DFT results

[MACE-MPA-0 (machine-learned potential)] In1 La2 Li1 Mg3 Pt1 (space group Cm, monoclinic) (remark: doubtful: the cell and its end members may not have kept one structure): E_mix (ref. Mg4La2PtLi and In4La2PtLi, both Amm2) = -11.43 meV atom⁻¹
[OFR2] ordered PtSe1.5Te0.5 (space group P3m1, trigonal), V_Pt^{0} center (site 2 of 4), 36 atoms per supercell, pure elements as reference (remark: doubtful: it includes the strain energy of another functional's geometry): formation energy E_f = 2.16 eV
[r2SCAN+D3(BJ)+SOC] Hf6 N1 S1 (space group P-31c, trigonal), Kr_i^{0} center, cell size N_atoms = 32: density of states within about 0.4 eV of the Fermi energy = 0.460 states/eV per atom
[PBEsol] BaLiBO3 (space group P21/c), Zn on the B site, sublattice concentration 1/8: net μ_spin per cell = 1 μ_B, largest local spin magnetic moment μ_spin = 0.249 μ_B
[SevenNet-0 (machine-learned potential)] Cu2 Sc2 Sn1 (space group Cmmm, orthorhombic): V/N = 18.4 Å³ per atom
[mBEEF] Sr1 Te2 (100) (space group I4/mcm, tetragonal), 3.5 Å thick layer (remark: doubtful: it includes the strain energy of another functional's geometry): E_surf = 0.43 J/m²
[PBEsol] B1 Mg1 O3 Rb1 (space group P213, cubic), V_Mg^{0} center, cell size N_atoms = 24: net μ_spin per cell = 2 μ_B, largest local spin magnetic moment μ_spin = 0.238 μ_B
[TASK] Ba3 Cl2 O5 Tb2 (space group I4/mmm, tetragonal), Lu_Tb center, 1 out of 4: net μ_spin per cell = 18 μ_B, largest local spin magnetic moment μ_spin = 5.827 μ_B
[r2SCAN+D3(BJ)] Hf1 Ta2 Te6 (space group C2/m, monoclinic): lattice parameter a = 15.02 Å, b-axis length = 3.765 Å, c lattice constant = 9.507 Å, mass per unit volume = 8.605 g/cm³, average nearest-neighbor distance = 2.794 Å, conventional unit cell angle β = 110.4 degrees
[HISS] Ir1 Rh1 Si2 Zn4, (11-20)-oriented film, ~8 Å thick, outermost Ir replaced by Ru: work function = 4.91 eV
[GFN1-xTB (tight binding)] Ge11 Si1 (space group P-4m2, tetragonal): calculated energy gap between occupied and unoccupied states = 0.000 eV
[r2SCAN+rVV10] Ni2Si (dinickel silicide) (space group Pmmn, orthorhombic), (010)-oriented surface, 9.4 Å thick layer: work function = 5.07 eV [lab value: Ni2Si (Pnma): work function = 4.94 eV]